Calculated properties

VNiAl₂ (No. 123) was studied in r2SCAN, where its heat of formation equals -0.42 eV/atom. Within r²SCAN+U, Mn2Sb2O7 (P3121) is found to have a heat of formation of -1.81 eV/atom. BaLa₃Ru (No. 12) was studied in r2SCAN, where its heat of formation equals -0.14 eV/atom. LaPd₂Au (No. 166) was studied in r2SCAN, where its heat of formation equals -0.73 eV/atom. Rb₃La₂YSe₆ (No. 12) was studied in r²SCAN+rVV10, where its heat of formation equals -2.07 eV/atom. MgTiIrZn (No. 216) was studied in r2SCAN, where its heat of formation equals -0.50 eV/atom. Rb2Mo3As3 (P-6m2) was studied in r²SCAN+rVV10, where its heat of formation equals -0.41 eV/atom. Within r²SCAN+rVV10, C28H28N2O8 (P-1) is found to have a heat of formation of -0.28 eV/atom. Within r2SCAN, LaAu₂Zn₆ (No. 123) is found to have a heat of formation of -0.35 eV/atom. Sr₃Cu₄Ga₂ (No. 12) was studied in r2SCAN, where its heat of formation equals -0.24 eV/atom. Within r2SCAN, YPtIn₆ (No. 123) is found to have a heat of formation of -0.35 eV/atom. Within r2SCAN, Ca₃Au₇Sn₃ (No. 176) is found to have a heat of formation of -0.58 eV/atom. Na2MnU2(C2O4)6·4H2O (P-1) was studied in r²SCAN+U, where its heat of formation equals -1.61 eV/atom. La₃CoSn (No. 2) was studied in r2SCAN, where its heat of formation equals -0.42 eV/atom. Within r²SCAN+U, MgNb₂V₂O₈ (No. 5) is found to have a heat of formation of -2.74 eV/atom. Within r2SCAN, Hf₃Cr₂Ga₆ (No. 59) is found to have a heat of formation of -0.42 eV/atom.